Simulation summary

Formula	Space group	System	Theory	Remark	Result
hafnon (hafnium silicate)	-	point defect Sn_Hf, charge +1, spin 1/2, about C1 symmetry, nucleus: O with 1 Si at 1.66 Å and 1 Hf at 2.12 Å, with the most spin	HSE06	-	principal ¹⁷O hyperfine value (smallest in size) 36.4 MHz; principal ¹⁷O hyperfine value (middle in size) 37.4 MHz; principal ¹⁷O hyperfine value (largest in size) -245 MHz; core-polarization part of the isotropic ¹⁷O hyperfine coupling 79.2 MHz
Al2O3 on 4H-SiC(0001)	-	Al atom (bonded to 3 O at 1.83 to 1.84 Å and 1 Al at 2.74 Å; 1.6 Å from the defect's centre; 4.3 Å into the amorphous Al2O3 from the interface at the Si face (0001) of 4H-SiC) at an O vacancy (charge 0; 2.9 Å into the amorphous Al2O3 from the interface at the Si face (0001) of 4H-SiC) in a stack	HSE06	one small model of the interface	intrinsic-atomic-orbital (IAO) charge of Al (ground state) 0.85 e
α-cristobalite SiO2(101) surface with 4.9 F atoms per nm²	-	C atom (in C9H17N2Zr; bonded to H, 2 C and Zr; one of 5 alike) of reacted ZrCp(NMe2)3 (split into C9H17FN2Zr (with F from the slab, with no bond to the surface) and C2H6N (on Si)), surface concentration Γ = 0.61 nm⁻²	r²SCAN ΔSCF on r²SCAN+rVV10 geometries	its lab check passed, but had no case like this; other products may be lower	core-level C 1s binding energy (from the vacuum level of the adsorbate-free surface, calibrated to one measured line) 290.26 eV
prereaction complex for gas-phase formation of RuF4I and HF from RuF5 and HI by protonolysis	-	quartet spin state	r²SCAN-D4//ωB97X-D3(BJ)	not checked against measurements	enthalpy at 298 K relative to the separated reactants -86.0 kJ/mol
O vacancy with added N near the amorphous HfO2/amorphous In3GaZn2O8 interface	-	z = 0.5 Å into amorphous In3GaZn2O8, with z = 0 at interface 2	r²SCAN	one site in one model; the defect moves or rebonds away from this site; a lower structure may be missing; not checked against measurements	binding energy (positive if bound) relative to a free N atom (Fermi level at the VBM of amorphous In3GaZn2O8) 3.29 eV
amorphous ternary oxide containing indium and zinc in a mole ratio of 1 to 1	-	Zn atom (neighbours O at 1.89, 1.93, 1.99 and 2.07 Å; nearest metal Zn at 2.82 Å; 2.58 Å from the defect) at interstitial H (charge +1; as a hydroxyl; nearest metals Zn at 2.3 Å, Zn at 2.3 Å, Zn at 2.6 Å, Zn at 2.9 Å and In at 3.0 Å)	HSE06 on r²SCAN geometries	such values missed their lab check; a learned potential made the glass	quadrupole coupling C_Q of ⁶⁷Zn 23.4 MHz; field-gradient asymmetry η 0.89
a regular Sn-Al bond near the interface of amorphous Al2O3 on SnO(001)	-	0.7 Å into the SnO from interface 1, at a site bonded to 1 Al + 4 O, Fermi level at the VBM of SnO	r²SCAN+rVV10	one site in one model; not checked against measurements	formation energy from the neutral site as built (charge 0) 0.00 eV
alpha-alumina	R-3c, rhombohedral	nearest-neighbor Y_Al–O_i pair, charge -1, spin 1/2, about C1 symmetry, nucleus: O with 3 Al at 1.84 to 2.00 Å and 1 O at 1.86 Å, with the most spin	DD-PBE0 on HSE06 geometries	this charge is never the stable one	isotropic ¹⁷O hyperfine coupling a -68.6 MHz; axial ¹⁷O hyperfine coupling b (A∥ = a + 2b) -92.4 MHz; quadrupole coupling eQVzz/h of ¹⁷O -6.41 MHz; net spin on the atom (in its Voronoi cell) 0.523 electrons
Sc,Cl-codoped polar orthorhombic Hf0.5Zr0.5O2 (Pca2₁) with Sc on 6.25% of cation sites and Cl on 3.12% of anion sites	-	zero pressure, single Hf15Zr15Sc2O62Cl2 SQS realization, uniform (no nucleation or domain walls) switching through the tetragonal phase	PBEsol	the same calculation in r2SCAN+rVV10 missed its lab check; the tetragonal structure is distorted; real films switch at far lower fields	intrinsic coercive field from the path's steepest slope (forward) 18.3 MV/cm; intrinsic coercive field from the path's steepest slope (backward) 15.0 MV/cm
HfZrO4 (HZO)	Pc, monoclinic	point defect Zn_Hf, polar orthorhombic phase, Hf and Zr in alternate (001) planes, charge -1, spin 1/2, about C1 symmetry, nucleus: Hf with 7 O at 2.03 to 2.27 Å, 4.69 Å from the atom with the most spin	PBEsol on HSE06 geometries	this charge is never the stable one	net spin on the atom (in its Voronoi cell) 0.001 electrons
a-InGaZnO (In:Ga:Zn = 1:2:1)	-	O atom (neighbours Ga at 1.82 Å (which has 4 O), Ga at 1.95 Å (5 O), Ga at 1.98 Å (5 O)), defect-free quenched configuration #8, spectral broadening 1 eV, measured ZnO peak used as the energy calibration standard	r²SCAN with half a core hole	not checked against measurements; a learned potential made the glass	peak cross-section of the O K-edge absorption (1st of 3 peaks) 1.09 Mb; peak cross-section of the O K-edge absorption (2nd of 3 peaks) 0.97 Mb; peak cross-section of the O K-edge absorption (3rd of 3 peaks) 0.99 Mb
amorphous ternary oxide containing gallium and zinc in a mole ratio of 5 to 1	-	O atom (bonded to 2 Ga; 3.06 Å from the defect) at interstitial H (charge -1; as H on metal; nearest metals Ga at 1.7 Å, Ga at 1.8 Å, Ga at 2.8 Å, Ga at 3.0 Å and Ga at 3.6 Å)	r²SCAN	not checked against measurements; a learned potential made the glass; usually not the lowest form at this charge; includes a lasting rearrangement of the glass; without the cell's charged background, about 0.2 eV higher per unit of positive charge; with the core hole its sign may differ	initial-state O 1s binding-energy shift (relative to its element's mean in the defect-free film) -0.53 eV; initial-state O 1s binding-energy shift (relative to the same atom without the defect) 0.06 eV